Simulation summary

| formula | case | functional | remark | result |
|---|---|---|---|---|
| amorphous In-Zn-O with In:Zn = 1:2 | Zn atom (bonded to 4 O; 3.94 Å from the defect) at interstitial H (charge +1; as a hydroxyl; nearest metals Zn at 2.2 Å, Zn at 2.5 Å, In at 2.6 Å, In at 2.6 Å and In at 2.8 Å) | r²SCAN | such values missed their lab check; a learned potential made the glass | C_Q (e²qQ/h) of ⁶⁷Zn 13.9 MHz; quadrupolar asymmetry 0.76 |
| amorphous InGaZnO_x (In/Ga/Zn molar ratio 2/1/3) | Zn atom (bonded to 4 O; 3.42 Å from the defect) at an O vacancy (charge 0; the missing O was bonded to 2 In and 2 Zn; nearest metals In at 1.6 Å, Zn at 1.8 Å, In at 2.3 Å, Zn at 2.5 Å and Zn at 3.4 Å) | LAK on r2SCAN geometries | such values missed their lab check; a learned potential made the glass | C_Q (e²qQ/h) of ⁶⁷Zn 18.9 MHz |
| amorphous Ga-Zn oxide (Ga:Zn = 1:5) | Zn atom (bonded to 4 O; 3.14 Å from the defect) at an O vacancy holding one H (charge +1; as H on metal; the missing O was bonded to 4 Zn; nearest metals Zn at 1.8 Å, Zn at 1.9 Å, Zn at 2.6 Å, Zn at 2.7 Å and Zn at 3.1 Å) | LAK on r2SCAN geometries | such values missed their lab check; a learned potential made the glass | C_Q (e²qQ/h) of ⁶⁷Zn 29.3 MHz |
| amorphous In-Zn-O with In:Zn = 1:5 | Zn atom (bonded to 4 O; 3.46 Å from the defect) at an O vacancy (charge 0; the missing O was bonded to 2 In and 2 Zn; nearest metals In at 1.5 Å, Zn at 2.0 Å, In at 2.5 Å, Zn at 2.5 Å and Zn at 3.3 Å) | r²SCAN | such values missed their lab check; a learned potential made the glass; includes a lasting rearrangement of the glass | C_Q (e²qQ/h) of ⁶⁷Zn 21.0 MHz; quadrupolar asymmetry 0.66 |
| amorphous Ga-Zn oxide (Ga:Zn = 1:2) | Zn atom (bonded to 4 O; 2.21 Å from the defect) at interstitial H (charge -1; as a hydroxyl; nearest metals Zn at 2.2 Å, Zn at 2.4 Å, Zn at 2.4 Å, Zn at 2.5 Å and Zn at 2.6 Å) | LAK on r2SCAN geometries | such values missed their lab check; a learned potential made the glass; metals trap two of the electrons, and in HSE06 such forms are almost never as stable as charge +1; includes a lasting rearrangement of the glass | C_Q (e²qQ/h) of ⁶⁷Zn 32.9 MHz |
| amorphous InGaZnO_x (In/Ga/Zn molar ratio 1/1/2) | Zn atom (neighbours O at 1.89, 1.95 and 1.95 Å; H at 1.61 Å; nearest metal In at 2.88 Å; 1.61 Å from the defect) at an O vacancy holding one H (charge -1; as H on metal; the missing O was bonded to 1 In, 1 Ga and 2 Zn; nearest metals In at 1.6 Å, Ga at 1.6 Å, Zn at 2.5 Å, Ga at 2.9 Å and Zn at 2.9 Å) | LAK on r2SCAN geometries | such values missed their lab check; a learned potential made the glass; metals trap two of the electrons, and in HSE06 such forms are almost never as stable as charge +1 | C_Q (e²qQ/h) of ⁶⁷Zn 15.9 MHz; quadrupolar asymmetry 0.58 |
| amorphous Ga-Zn-O with Ga:Zn = 1:1 | Zn atom (bonded to 4 O; to 5 O without the defect; 2.48 Å from the defect) at interstitial H (charge +1; as a hydroxyl; nearest metals Zn at 2.5 Å, Ga at 2.5 Å, Zn at 2.5 Å, Zn at 2.6 Å and Ga at 2.8 Å) | LAK on r2SCAN geometries | such values missed their lab check; a learned potential made the glass; includes a lasting rearrangement of the glass | C_Q (e²qQ/h) of ⁶⁷Zn -18.4 MHz |
| amorphous In-Zn-O with In:Zn = 2:1 | Zn atom (bonded to 4 O at 1.90 to 2.05 Å), pristine, quenched model 5 | LAK on r2SCAN geometries | such values missed their lab check; a learned potential made the glass | C_Q (e²qQ/h) of ⁶⁷Zn -12.9 MHz |